Calculated properties

NbCuGaAl (Pmmm) was studied in r2SCAN, where its rigidity modulus equals 91.6 GPa, its tensile modulus equals 229 GPa, its Poisson's ratio equals 0.25, its theoretical density equals 7.16 g/cm^3, its K equals 151 GPa and its universal anisotropy index (5G_V/GR + KV/KR − 6) equals 0.07.
Within r2SCAN, MgRuF6 (P-31c) is found to have a calculated Eg (direct) of 0.64 eV.
Within r2SCAN, Fe2AlSi (Fm-3m) is found to have an energy width of the spin-wave spectrum of 99 meV.
NbMnFeGe (F4̄3m) was studied in r2SCAN, where its orbital-resolved DOS at EF for Nb 4d (eV⁻¹ per Nb atom) equals 0.26, its orbital-resolved DOS at EF for Mn 3d (eV⁻¹ per Mn atom) equals 0.55, its orbital-resolved DOS at EF for Fe 3d (eV⁻¹ per Fe atom) equals 0.50, its orbital-resolved DOS at EF for Ge 4s (eV⁻¹ per Ge atom) equals 0.011 and its orbital-resolved DOS at EF for Ge 4p (eV⁻¹ per Ge atom) equals 0.088.
NbNiGa (P-6m2) was studied in r2SCAN, where its bulk resistivity times mean free path along the axis where the product is largest equals 32.2 ×10⁻¹⁶ Ω m².
Within r2SCAN shifted to the HSE06 gap, Ag₂TiF₆ (P4₂/mnm) is found to have a RI at 589 nm (polarization ⊥ c) of 1.68 and a refractive index along the c axis at 589 nm of 1.69.
ZnIn₅ (C2/m) was studied in r2SCAN, where its real part ε1 of the complex permittivity for 633 nm light equals -43 and its ε″(633 nm) equals 17.
V2Se3 (P1) was studied in r2SCAN, where its E_above_hull equals 78 meV atom⁻¹, its cohesive energy equals 4.31 eV per atom and its theoretical density equals 5.35 g/cm^3.
NaCl-type NdP was studied in r2SCAN, where its B/G equals 1.46, its longitudinal wave speed cL equals 5.28 km/s, its transverse speed of sound equals 3.16 km/s, its average elastic wave velocity vm equals 3.50 km/s, its characteristic Debye temperature Θ equals 353 K and its minimum lattice thermal conductivity κ_min equals 0.74 W/(m·K).
KLiWO₄·H₂O (Pbca) was studied in r2SCAN, where its cohesive energy with SOC equals 4.89 eV per atom.
La₄CoZn₃ (P4/mmm) was studied in r2SCAN, where its heat of formation equals -0.2 eV per atom.
Within r2SCAN, SrCu₂In₅ (Immm) is found to have an absolute value of the nuclear quadrupole coupling constant of copper of 5.84 MHz and a highest pure quadrupole resonance frequency of copper of 2.94 MHz.